First-principles data

PET-OMAD-S (machine-learned potential) gives Zn5HgS6 in P1 a formation energy per atom of -0.56 eV per atom. HSE06 hybrid DFT gives ThSnSe3 in P21/m a formation energy per atom of -1.34 eV per atom. DFT-LDA predicts that UNiGa5 in P4/mmm (remark: not the ground state) has a formation energy per atom of -0.32 eV per atom. SevenNet-0 (machine-learned potential) gives Gd9ZnGa2 in Cmmm a formation energy per atom of -0.27 eV per atom.